Simulation summary

compound	system	functional	remark	result
ferroelectric orthorhombic HfO₂	yttrium-strontium pair (Y_Hf–Sr_Hf), charge 0, spin 1/2, about C1 symmetry, nucleus: Hf with 7 O at 2.02 to 2.25 Å, 4.39 Å from the atom with the most spin	HSE06	a lower, rearranged state exists; the electron may be partly the host's own	atomic spin population (Voronoi partitioning) 0.002 electrons; net p-electron spin within the atom's projector augmented-wave sphere 0.001 electrons
α-cristobalite SiO₂(101) slab bearing 4.9 single silanols (≡Si-OH) per square nanometer of surface	band of the antisymmetric Hf-Cl stretch of Cl bonded to Hf (one mode per cell) at the reacting site after the step Mg-O-H* + HfCl4 → Mg-O-HfCl3* + HCl (earlier: MgCp2 binds at O-H and loses Cp as CpH, then H2O replaces the grafted group's Cp with OH, releasing CpH), simulation cell of 1.6 nm²	r2SCAN+rVV10	the product may have lower forms; less sure, as it couples to atoms that were held	relative weight of the specified vibration in the band 79 %